Simulation summary

GaAlO3 (R3c) was studied in DFT (LDA), where its lattice constant a equals 4.851 angstrom and its c lattice constant equals 13.09 angstrom.

Within DFT-PBEsol, Co_{Fe} in B2 FeTi (25% Co) is found to have a lattice constant a of 2.926 angstrom, an avg. dopant–NN distance (8 neighbors) of 2.534 angstrom and a per-atom volume change ΔV/V0 of 0.537 %.

Within DFT-PBEsol, the (001) facet of Rh₃Te₄ (C2/m, #12) (11.9 Å film) is found to have a density of states within about 0.2 eV of the Fermi energy of 0.708 states/eV per atom.

Within DFT-PBE, the (010) facet of Ba₆GeI₄Si (Fdd2, #43) (7.1 Å film) is found to have an ionisation energy of 2.59 eV.